DFT results

aqueous [Fe(C3H2O4)(OH)(H2O)2]⁻, trigonal bipyramidal, quintet, ligand bound by 2 carboxyl O; ligand, in any protonation state: malonate by B3LYP-D4/C-PCM with no outer waters -> O-H bond length of the most positive H 0.971 Å, zero-point energy 298.0 kJ/mol, coordination number of Fe 5
[As(C₃H₃O₄)₂(OH)₄]⁻(aq), octahedral, singlet, ligand bound by 2 carboxyl O, protonated at carboxyl O ×2; ligand, in any protonation state: malonate by B3LYP-D4/C-PCM with no outer waters -> O-H bond length of the most positive H 0.978 Å, zero-point energy 500.6 kJ/mol, coordination number of As 6
[VF₃(OH)(H₂O)₂]⁻(aq), distorted octahedral, triplet by B3LYP-D4/C-PCM with no outer waters -> O-H bond length of the most positive H 0.971 Å, zero-point energy 175.1 kJ/mol, coordination number of V 6
[WCl₂(OH)₂(H₂O)₂](aq), octahedral, triplet by B3LYP-D4/C-PCM with no outer waters -> O-H bond length of the most positive H 0.973 Å, zero-point energy 204.0 kJ/mol, coordination number of W 6
aqueous [CeF3(OH)(H2O)3], pentagonal bipyramidal, singlet by B3LYP-D4/C-PCM with no outer waters -> O-H bond length of the most positive H 0.971 Å, zero-point energy 227.5 kJ/mol, coordination number of Ce 7
[Zr(C₆H₄NO₂)(OH)₃(H₂O)](aq), distorted octahedral, singlet, ligand bound by 1 carboxyl O and 1 ring N; ligand, in any protonation state: picolinate by B3LYP-D4/C-PCM with no outer waters -> O-H bond length of the most positive H 0.971 Å, zero-point energy 401.5 kJ/mol, coordination number of Zr 6
aqueous [Zn(C7H3NO4)(H2O)4], octahedral, singlet, ligand bound by 1 carboxyl O and 1 ring N; ligand, in any protonation state: dipicolinate by B3LYP-D4/C-PCM with no outer waters -> O-H bond length of the most positive H 0.971 Å, zero-point energy 509.4 kJ/mol, coordination number of Zn 6
[WO₂(C₄H₄O₅)(OH)]⁻(aq), distorted octahedral, singlet, ligand bound by 1 alcohol O and 2 carboxyl O, protonated at carboxyl O; ligand, in any protonation state: L-malate by B3LYP-D4/C-PCM with no outer waters -> O-H bond length of the most positive H 0.978 Å, zero-point energy 282.5 kJ/mol, coordination number of W 6
[Cu(C₂H₆O₂)(H₂O)₂]⁺ dissolved in water, distorted T-shaped, singlet, ligand bound by 1 alcohol OH, protonated at alcohol O and coordinated alcohol O; ligand, in any protonation state: ethylene glycol by B3LYP-D4/C-PCM with no outer waters -> O-H bond length of the most positive H 0.972 Å, zero-point energy 357.0 kJ/mol, coordination number of Cu 3
aqueous [Co(C2H3O2)2(H2O)4]⁺, octahedral, singlet, ligand bound by 2 carboxyl O; ligand, in any protonation state: acetate by B3LYP-D4/C-PCM with no outer waters -> O-H bond length of the most positive H 0.974 Å, zero-point energy 541.2 kJ/mol, coordination number of Co 6
aqueous [Cu(C7H5O3)(OH)]⁻, linear, singlet, ligand bound by 1 carboxyl O, protonated at phenolic O; ligand, in any protonation state: salicylate by B3LYP-D4/C-PCM with no outer waters -> O-H bond length of the most positive H 1.003 Å, zero-point energy 314.5 kJ/mol, coordination number of Cu 2
[Te(HO₂)(OH)₃](aq), seesaw, singlet, ligand bound by 1 O, protonated at O; ligand, in any protonation state: peroxide by B3LYP-D4/C-PCM with no outer waters -> O-H bond length of the most positive H 0.975 Å, zero-point energy 148.6 kJ/mol, coordination number of Te 4